NbVAu8 (#65); r2SCAN+D3(BJ); average DOS within approximately ±0.2 eV of the Fermi level 0.408 states/eV per atom; spin polarization ratio near the Fermi energy -20.73 %; largest local spin magnetic moment μ_spin 1.712 μ_B
RuIrGeSi (#65); r2SCAN+SOC; average DOS within approximately ±0.2 eV of the Fermi level 0.407 states/eV per atom
PdAg7 (Fm-3m); HISS; average DOS within approximately ±0.2 eV of the Fermi level 0.199 states/eV per atom
SnSe2 (P63/mmc); LDA; average DOS within approximately ±0.2 eV of the Fermi level 0.432 states/eV per atom
ordered InP0.25Sb0.75 (#156); PBEsol; average DOS within approximately ±0.2 eV of the Fermi level 0.056 states/eV per atom
Ag3Cu (#221); PBEsol; average DOS within approximately ±0.2 eV of the Fermi level 0.266 states/eV per atom
ZrVPb (#139); LDA; average DOS within approximately ±0.2 eV of the Fermi level 0.714 states/eV per atom
TaRuNiCu (Pmmm), on the lattice of TaRuPtCu; AM05; average DOS within approximately ±0.2 eV of the Fermi level 0.252 states/eV per atom; largest local spin magnetic moment μ_spin 0.000 μ_B
ordered Ge0.5Si2.5C (#38), in the SnSi5C2 lattice; HSE06; average DOS within approximately ±0.2 eV of the Fermi level 0.168 states/eV per atom
Zr3N2 (#166); PBEsol; average DOS within approximately ±0.2 eV of the Fermi level 0.553 states/eV per atom
Hf4CoAg (#123); rMS-RPBEl; average DOS within approximately ±0.2 eV of the Fermi level 0.593 states/eV per atom; spin polarization ratio near the Fermi energy 0.23 %; largest local spin magnetic moment μ_spin 1.249 μ_B
CaZn2AlSi (#44); r²SCAN; average DOS within approximately ±0.2 eV of the Fermi level 0.191 states/eV per atom; direction-averaged Drude plasma frequency 4.843 eV; ⟨ρλ⟩ (orientational average) 19.56 10⁻¹⁶ Ω m²